DFT results

Compound; Symmetry; System; Method; Remark; Result
clean CoSi2(111) with the surface stacking sequence Si/Co/Si; -; "surface Co atom (bonded to 7 Si, and to Mo of the adsorbate; 0.2 Å below the adsorbate-free surface's top heavy atom) beside reacted MoF6 (split into F4Mo (on Co and Si) and 2 × F (on Si)), adsorbate coverage of 0.91 per nm²"; PBEsol ΔSCF on r2SCAN+rVV10 geometries; "its lab check passed, but had no case like this; other products may be lower"; Co 2p3/2 CLS relative to the substrate component 0.52 eV
vanadium silicide VSi2; P6222; point defect B_{i}; RPBE; not checked against measurements; "defect formation energy relative to the lowest-energy B site at the V-rich limit where a native defect becomes spontaneous 0.81 eV; defect formation energy relative to the lowest-energy B site at the Si-rich limit where a native defect becomes spontaneous 0.00 eV; E_f − E_f,min for B sites at mid-range chemical potentials 0.00 eV"
bare rutile GeO2(110); -; "etch step *Ge + *OH + HF(g) → *Ge-F + H2O(g) (HF turning OH into H2O; once the site has reacted with 1 HF), 1.07 nm² cell"; transition-state theory on ωB97M-V//r2SCAN+rVV10; "not checked against measurements; sensitive to the slab's thickness; the products lie above the transition state"; "log10 of the reaction rate per free site (s⁻¹) from the gas at 1 Torr and 600 °C 4.6; log10 of the rate constant (s⁻¹) from the adsorbed state at 25 °C 10.6; log10 of the rate constant (s⁻¹) from the adsorbed state at 250 °C 11.3; log10 of the rate constant (s⁻¹) from the adsorbed state at 600 °C 11.7"
CH3CH* → CH2CH* + H* on Mo(321); -; -; RPBE//rev-vdW-DF2; -; intrinsic activation energy of the surface step, from the adsorbed reactant 0.04 eV
amorphous oxide with a metal composition of In:Ga:Zn = 2:1:3; -; "12 non-hydroxyl O atoms (those within 4 Å of the defect) at interstitial H (charge +1; as a hydroxyl; nearest metals Zn at 2.4 Å, Zn at 2.4 Å, In at 2.7 Å, In at 2.8 Å and In at 2.8 Å)"; r2SCAN; "not checked against measurements; a learned potential made the glass; without the cell's charged background, about 0.2 eV higher per unit of positive charge"; mean O 1s binding energy shift in the initial-state approximation, relative to the same atoms without the defect 0.14 eV
amorphous oxide with a metal composition of In:Ga:Zn = 2:1:1; -; "O atom (bonded to 3 In and 1 Zn; to 3 In without the defect; 3.76 Å from the defect) at an O vacancy (charge +2; the missing O was bonded to 2 In and 1 Ga; nearest metals In at 2.3 Å, Ga at 2.4 Å, In at 2.4 Å, In at 2.7 Å and Ga at 3.5 Å)"; r2SCAN; "not checked against measurements; a learned potential made the glass; includes a lasting rearrangement of the glass; without the cell's charged background, about 0.2 eV higher per unit of positive charge; with the core hole its sign may differ"; "initial-state O 1s binding energy relative to the average for oxygen in the defect-free film 0.01 eV; ΔE_B(O 1s, initial state) with respect to the same site in the defect-free cell 0.11 eV"
V_O–H complex near the a-Al2O3/a-InGa3Zn2O8 interface; -; d_int = 2.0 Å (in a-Al2O3, from interface #1); HSE06; "one site in one model; shallow levels aren't counted; the passivant doesn't stay bonded at the defect; includes a wider rearrangement of the stack"; stable charge q between the valence and conduction band edges of a-InGa3Zn2O8 3 e
gaseous AuMe(PMe3); -; name: methyl(trimethylphosphine)gold; binary-encounter-Bethe (BEB) theory on Hartree-Fock orbitals with an ωB97M-V threshold; "not checked against measurements; Hartree-Fock's electronic state may differ from DFT's"; "⟨σ_ion v⟩ for Maxwellian electrons at kT_e = 2 eV 7.3e-16 m³/s; ⟨σ_ion v⟩ for Maxwellian electrons at kT_e = 3 eV 5e-15 m³/s; ⟨σ_ion v⟩ for Maxwellian electrons at kT_e = 5 eV 3e-14 m³/s; ⟨σ_ion v⟩ for Maxwellian electrons at kT_e = 10 eV 1.5e-13 m³/s"
fluorinated (0001)-oriented alpha-phase Al2O3, fluorine areal density 10.2×10¹⁴ cm⁻²; -; reaction Al(PMe3)2* + 3 F* → Al vacancy + AlF3(PMe3)2(g) at a top Al atom (originally bonded to 3 F and 3 O), surface: rebuilt, cell area: 1.37 nm²; r2SCAN+rVV10; "not checked against measurements; a state may be metastable; the starting site has a lower form; the surface has many rebuilt forms, and lower ones may exist"; E_des(etch product) 4.74 eV
cleavage of the CoCl2–H bond in gas-phase CoHCl2; -; -; CCSD(T)//ωB97X-D3(BJ); "not checked against measurements; spin-contaminated"; bond dissociation energy (BDE) at 0 K 1.24 eV
diamond-cubic Ge; Fd-3m; P on Ge's site next to a vacancy of Ge, at the measured lattice, charge -3; r2SCAN; -; "QTAIM charge of a single Ge atom 2.5 Å away from the defect centre 0.12 e; mean QTAIM charge q(Ge) of 2 atoms 2.6 Å from the centre of the defect 0.09 e; mean QTAIM charge q(Ge) of 3 atoms 3.0 Å from the centre of the defect 0.15 e; mean QTAIM charge q(Ge) of 4 atoms 4.0 Å from the centre of the defect -0.02 e; mean QTAIM charge q(Ge) of 2 atoms 4.1 Å from the centre of the defect -0.03 e; mean QTAIM charge q(Ge) of 3 atoms 4.9 Å from the centre of the defect -0.04 e"
wurtzite GaN; -; (N_{i} + N_{i}) complex, defect charge +1, electron spin 1/2, point symmetry ~C1; PBEsol on HSE06 geometries; -; "net spin magnetization summed over all Ga sites 0.10 electrons; net spin magnetization summed over all N sites 0.90 electrons"
the reaction RhCp(CO)* → Rh(Cp)* + CO* on Si-terminated MnP-type RhSi(011) (axes b < a < c); -; -; r2SCAN+rVV10//rev-vdW-DF2; the same calculation in rev-vdW-DF2 missed its lab check; intrinsic activation energy of the surface step, from the adsorbed reactant 0.04 eV
bare AlN(10-10); -; "band of the rock of CH3 bonded to Al and Si (mixed with the rock of CH3 bonded to Si; skeletal bend at Al bonded to four N; one mode per cell) at the reacting site after the step SiMe3(NMe2) → SiMe3* + NMe2*, lateral cell size 0.9 nm²"; rev-vdW-DF2; the product may have lower forms; harm. freq. 644 1/cm
bare W(110); -; "reaction Hf(MeCp)2Me(OMe) → Hf(MeCp)2(OMe)* + Me* (Hf(MeCp)2Me(OMe) = methoxo(methyl)bis(methylcyclopentadienyl)hafnium) at a full inhibitor layer of (dimethylamino)trimethylsilane (bound by SiMe3(NMe2) → SiC5H14N* + ½ H2; 2.0 per nm²), 1.48 nm² cell"; r2SCAN+rVV10; "not checked against measurements; an unconfirmed saddle; the inhibitors move aside, over an unknown barrier"; "apparent barrier (transition state vs. separated reactants) 1.33 eV; energy barrier with respect to the adsorbed state 1.93 eV; shift of the transition-state energy by the inhibitor, inhibited less uninhibited surface, each at its best site 4.41 eV"
organosilicate glass (SiCOH) with CH3/Si = 2/3 (Si27C18O45H54 model); -; reaction Si-CH3 + H2O → Si-OH + CH4 of one molecule with one Si-CH3 bond, at one 1.84 Å bond picked for a low product, with the attacked Si bonded to 3 O and 1 C, and the leaving C to 3 H and 1 Si at angles of 107°, 112° and 113° to the bond, at the transition state; r2SCAN+rVV10; the glass is a bond-switching model; "partial charge of the attacked silicon from Bader analysis 3.20 e; Bader charge of the leaving carbon -0.67 e; QTAIM charge of the molecule's O atom -1.36 e; net Bader charge on the transferring H 0.42 e"